DFT results

alpha-Al2O3 (space group R-3c), F on O's site next to Zn on Al's site, charge -2
functional: r²SCAN
Bader charge of O (one atom 3.6 Å from the defect's centre): -1.65 e